Simulation summary

r2SCAN predicts that the 13 O atoms (those within 4 Å of the defect) at an O vacancy holding one H (charge +1; as H on metal; the missing O was bonded to 3 Ga; nearest metals Ga at 1.6 Å, Ga at 1.9 Å, Ga at 3.0 Å, Ga at 3.2 Å and Ga at 3.6 Å) in amorphous Ga-Zn oxide (Ga:Zn = 5:1) (remark: not checked against measurements; a learned potential made the glass; includes a lasting rearrangement of the glass; without the cell's charged background, about 0.2 eV higher per unit of positive charge) has an average O 1s XPS binding-energy shift (initial-state approximation, referenced to the same atoms without the defect) of 0.15 eV. r2SCAN predicts that the 13 non-hydroxyl O atoms (those within 4 Å of the defect) at interstitial H (charge -1; as a hydroxyl; nearest metals In at 2.7 Å, Zn at 2.7 Å, Zn at 2.7 Å, Ga at 2.9 Å and Zn at 3.0 Å) in amorphous In-Ga-Zn oxide (In:Ga:Zn = 2:1:2) (remark: not checked against measurements; a learned potential made the glass; metals trap two of the electrons, and in HSE06 such forms are almost never as stable as charge +1; includes a lasting rearrangement of the glass; without the cell's charged background, about 0.2 eV higher per unit of positive charge) has an average O 1s XPS binding-energy shift (initial-state approximation, referenced to the same atoms without the defect) of -0.13 eV. r2SCAN gives the 18 O atoms (those within 4 Å of the defect) at an O vacancy with one H 3.5 Å away (charge -1; as H on metal; the missing O was bonded to 3 In and 1 Zn; the metals nearest to the vacant site are Zn at 1.5 Å, Zn at 1.7 Å, Zn at 1.8 Å, Zn at 2.4 Å and Zn at 3.2 Å) in amorphous InGaZnO$_4$ (remark: not checked against measurements; a learned potential made the glass; metals trap two of the electrons, and in HSE06 such forms are almost never as stable as charge +1; includes a lasting rearrangement of the glass; without the cell's charged background, about 0.2 eV higher per unit of positive charge) an average O 1s XPS binding-energy shift (initial-state approximation, referenced to the same atoms without the defect) of -0.03 eV. r2SCAN gives the 12 O atoms (those within 4 Å of the defect) at an O vacancy holding one H (charge -1; as H on metal; the missing O was bonded to 1 In, 1 Ga and 1 Zn; nearest metals Ga at 1.7 Å, In at 2.0 Å, Zn at 2.2 Å, Ga at 3.2 Å and Ga at 3.7 Å) in amorphous mixed oxide of indium, gallium and zinc in the atomic proportions 1:4:1 (remark: not checked against measurements; a learned potential made the glass; metals trap two of the electrons, and in HSE06 such forms are almost never as stable as charge +1; without the cell's charged background, about 0.2 eV higher per unit of positive charge) an average O 1s XPS binding-energy shift (initial-state approximation, referenced to the same atoms without the defect) of 0.06 eV.